Simulation summary

Crystal; Case; Method; Remark; Result
atomic N adsorbed on Ru/Si-terminated RuSi(110) (CsCl structure); 0.97 nm² cell; rev-vdW-DF2; "not checked against measurements; the surface itself rearranges; lies above a mixture of thinner and denser layers in rev-vdW-DF2"; "adsorbate formation energy averaged over the layer, 10.3 nm⁻², with the chemical potential set by N2(g) 0.03 eV; adsorbate formation energy averaged over the layer, 13.4 nm⁻², with the chemical potential set by N2(g) 0.12 eV"
the gas-phase dissociative ionization e⁻ + SiCl3(OSiMe3) → SiCl3 + OSiMe3⁺ (rearranged) + 2 e⁻; -; ωB97M-V//ωB97X-D3(BJ); not checked against measurements; thermodynamic threshold (T = 0 K) 11.87 eV